| Crystal | Case | Functional | Remark | Result |
|---|---|---|---|---|
| methylated silica glass (SiCOH) with equal numbers of methyl groups and Si atoms (simulation cell Si22C22O33H66) | reaction Si-CH3 + CH3OH → Si-OCH3 + CH4 of one molecule with one Si-CH3 bond, unreacted host alone, ahead of attack on Si (linked to 3 O, 1 C) with C leaving (linked to 3 H, 1 Si, at 110°/111°/113° to the bond), for one representative linkage of 1.84 Å | r2SCAN+rVV10 | the glass is a bond-switching model | Bader charge of the attacked Si 3.15 e; Bader charge of the leaving C -0.77 e |
| SiOCN glass (H atomic fraction 11%, model stoichiometry Si40O40N18C10H14) | reaction Si-N + HBr → Si-Br + H-N of one molecule with one Si-N bond, at one 1.74 Å bond picked as typical, with the attacked Si bonded to 3 O and 1 N, and the leaving N to 1 H and 2 Si at angles of 107° and 139° to the bond, at the transition state | r2SCAN+rVV10 | the glass is a bond-switching model; the attacked bond doesn't fully break | Bader charge of the attacked Si 3.21 e; Bader charge of the leaving N -1.80 e; Bader charge of the molecule's Br -0.45 e; Bader charge of the transferred H 0.34 e |